DFT results

| crystal | case | theory | remark | C_Q(⁷¹Ga) [MHz] |
|---|---|---|---|---|
| low-density a-InGaZnO4 (ρ = 5.53 g/cm³) | Ga atom (bonded to 4 O at 1.80 to 1.90 Å) (the higher in coupling of 2 such), melt-quench model no. 1, without defects | LAK on r²SCAN geometries | such values missed their lab check; a learned potential made the glass | 20.8 |